Calculated properties

a-SiO$_2$ (4.1 OH/nm²), reaction O-[C3H9Si]* + WF6 → O-WF5* + [C3H9Si]F at a full inhibitor layer of (dimethylamino)trimethylsilane (bound by SiMe3(NMe2) + H* → SiC3H9* + C2H7N; 2.8 per nm²), 1.45 nm² surface unit cell
functional: rev-vdW-DF2//r2SCAN+rVV10
remark: not checked against measurements; one patch of a glass that a learned potential made; the slab has a lower form
saddle-point energy relative to the isolated reactants: 1.48 eV
ΔE‡ (from the adsorbed state): 1.74 eV
energy change of reaction from isolated reactants to adsorbed products: -0.04 eV
net reaction energy with reactants and products at infinite separation: -0.25 eV